According to r²SCAN, Cu2SbSe4 [P-42m, tetragonal] has an average Bader volume of Cu of 14.7 Å^3, an average Bader volume of Sb of 22.9 Å^3 and an average Bader volume of Se of 29.2 Å^3.

At the r²SCAN level, Zr4AlN3 [P63/mmc, hexagonal] shows an average Bader volume of Al of 23.7 Å^3, an average Bader volume of Zr of 13.1 Å^3 and an average Bader volume of N of 12.5 Å^3.

According to r²SCAN+rVV10, RbMo3Te3 [P63/m] has an average Bader volume of Rb of 27.6 Å^3, an average Bader volume of Mo of 15.3 Å^3 and an average Bader volume of Te of 39.8 Å^3.

At the r²SCAN level, Ru2Y3Ge2 [Pbcm, orthorhombic] shows an average Bader volume of Y of 16.2 Å^3, an average Bader volume of Ru of 24.1 Å^3 and an average Bader volume of Ge of 23.9 Å^3.

According to r²SCAN, Al4InAg3Sr2 [P-4m2, tetragonal] has an average Bader volume of Sr of 19.7 Å^3, an average Bader volume of Ag of 30.5 Å^3, an average Bader volume of In of 28.8 Å^3 and an average Bader volume of Al of 16.5 Å^3.

According to r²SCAN+U, CaNi2FeP3O12 [Imma, orthorhombic] has an average Bader volume of Ca of 13.6 Å^3, an average Bader volume of Ni of 8.8 Å^3, an average Bader volume of Fe of 7.4 Å^3, an average Bader volume of P of 2.8 Å^3 and an average Bader volume of O of 14.1 Å^3.

At the r²SCAN+rVV10 level, Bi3YLa2 [P-3m1, trigonal] shows an average Bader volume of La of 24.9 Å^3, an average Bader volume of Y of 18.0 Å^3 and an average Bader volume of Bi of 46.6 Å^3.

At the r²SCAN level, BiPd8Fe2 [C2/m, monoclinic] shows an average Bader volume of Fe of 10.7 Å^3, an average Bader volume of Pd of 16.2 Å^3 and an average Bader volume of Bi of 18.8 Å^3.

According to r²SCAN, Cr2La3N6 [I4/mmm, tetragonal] has an average Bader volume of La of 18.1 Å^3, an average Bader volume of Cr of 8.4 Å^3 and an average Bader volume of N of 12.9 Å^3.

At the r²SCAN+rVV10 level, Sn2TiSe6 [C2/m, monoclinic] shows an average Bader volume of Ti of 9.9 Å^3, an average Bader volume of Sn of 16.3 Å^3 and an average Bader volume of Se of 31.1 Å^3.

According to r²SCAN+U, RaUP2O8 [C2/c, monoclinic] has an average Bader volume of Ra of 27.3 Å^3, an average Bader volume of U of 16.0 Å^3, an average Bader volume of P of 2.7 Å^3 and an average Bader volume of O of 14.4 Å^3.

At the r²SCAN+U level, MnLaO4 [P21/c, monoclinic] shows an average Bader volume of La of 17.8 Å^3, an average Bader volume of Mn of 7.6 Å^3 and an average Bader volume of O of 14.2 Å^3.

At the r²SCAN level, AlIn4Ag3La2 [P-4m2, tetragonal] shows an average Bader volume of La of 25.2 Å^3, an average Bader volume of Ag of 24.3 Å^3, an average Bader volume of In of 25.4 Å^3 and an average Bader volume of Al of 17.7 Å^3.

At the r²SCAN level, AuNi2Sr2 [Immm, orthorhombic] shows an average Bader volume of Sr of 19.3 Å^3, an average Bader volume of Ni of 20.4 Å^3 and an average Bader volume of Au of 29.3 Å^3.

According to r²SCAN, CuRh2Fe [P4/mmm, tetragonal] has an average Bader volume of Fe of 9.9 Å^3, an average Bader volume of Rh of 15.8 Å^3 and an average Bader volume of Cu of 10.7 Å^3.

At the r²SCAN level, Sc4NSe3 [Cmmm, orthorhombic] shows an average Bader volume of Sc of 10.9 Å^3, an average Bader volume of N of 17.2 Å^3 and an average Bader volume of Se of 27.9 Å^3.

At the r²SCAN level, AgPd4Ca [F-43m, cubic] shows an average Bader volume of Ca of 12.7 Å^3, an average Bader volume of Pd of 18.3 Å^3 and an average Bader volume of Ag of 19.7 Å^3.

According to r²SCAN, AgPt2Fe [R-3m, rhombohedral] has an average Bader volume of Fe of 10.6 Å^3, an average Bader volume of Pt of 17.3 Å^3 and an average Bader volume of Ag of 15.1 Å^3.

According to r²SCAN, Mg2ZrCo [P4mm] has an average Bader volume of Mg of 13.5 Å^3, an average Bader volume of Zr of 21.2 Å^3 and an average Bader volume of Co of 28.7 Å^3.

At the r²SCAN level, SrC2-II [C2/c] shows an average Bader volume of Sr of 18.7 Å^3 and an average Bader volume of C of 19.6 Å^3.

According to r²SCAN, Ca2Mg3Al [R-3m] has an average Bader volume of Ca of 17.2 Å^3, an average Bader volume of Mg of 19.6 Å^3 and an average Bader volume of Al of 51.8 Å^3.

According to r²SCAN+rVV10, Al2CdBr8 [C2/m, monoclinic] has an average Bader volume of Cd of 17.1 Å^3, an average Bader volume of Al of 5.4 Å^3 and an average Bader volume of Br of 39.3 Å^3.

According to r²SCAN, La2Ge [P-62m, hexagonal] has an average Bader volume of La of 28.4 Å^3 and an average Bader volume of Ge of 35.6 Å^3.

At the r²SCAN+rVV10 level, NaBi2PaS6 [R3] shows an average Bader volume of Na of 9.2 Å^3, an average Bader volume of Bi of 22.7 Å^3, an average Bader volume of Pa of 18.9 Å^3 and an average Bader volume of S of 31.5 Å^3.

At the r²SCAN level, Al9Ir3La2 [C2/c, monoclinic] shows an average Bader volume of La of 20.9 Å^3, an average Bader volume of Ir of 37.5 Å^3 and an average Bader volume of Al of 10.0 Å^3.

According to r²SCAN, RuTi2 [I4/mmm, tetragonal] has an average Bader volume of Ti of 11.9 Å^3 and an average Bader volume of Ru of 21.4 Å^3.

According to r²SCAN, Fe4CeSb12 [Im-3, cubic] has an average Bader volume of Ce of 22.0 Å^3, an average Bader volume of Fe of 13.3 Å^3 and an average Bader volume of Sb of 25.5 Å^3.

At the r²SCAN+rVV10 level, ICl [P21/c, monoclinic] shows an average Bader volume of I of 37.0 Å^3 and an average Bader volume of Cl of 29.7 Å^3.

At the r²SCAN+rVV10 level, C12H14N2OS [P-1, triclinic] shows an average Bader volume of C of 9.4 Å^3, an average Bader volume of H of 6.3 Å^3, an average Bader volume of O of 17.2 Å^3, an average Bader volume of N of 14.5 Å^3 and an average Bader volume of S of 25.0 Å^3.

According to r²SCAN, AlAg2 [Cm, monoclinic] has an average Bader volume of Ag of 18.7 Å^3 and an average Bader volume of Al of 12.3 Å^3.

According to r²SCAN, CrV2Ge [P42/mmc, tetragonal] has an average Bader volume of V of 11.1 Å^3, an average Bader volume of Cr of 12.2 Å^3 and an average Bader volume of Ge of 17.4 Å^3.

According to r²SCAN, TiNb2Ir3 [Cmmm] has an average Bader volume of Ti of 8.8 Å^3, an average Bader volume of Nb of 12.8 Å^3 and an average Bader volume of Ir of 19.7 Å^3.